Computed values

According to r2SCAN+rVV10, the reaction Si-N + H2O → Si-OH + H-N of one molecule with one Si-N bond in Si44N62H26 model of a-SiN:H with 20% hydrogen content (at one 1.74 Å bond picked for a low transition state, with the attacked Si bonded to 4 N, and the leaving N to 1 H and 2 Si at angles of 115° and 124° to the bond) (remark: this method missed its lab check on reaction energies; the glass is a bond-switching model; the attacked bond doesn't fully break) has an energy of reaction from the separated gas molecule and glass, negative when energetically favored of -0.90 eV.